TiVRuC (P-3m1) / r²SCAN+SOC / density of electronic states g(E) within roughly 0.4 eV on either side of the Fermi level 0.649 states/eV per atom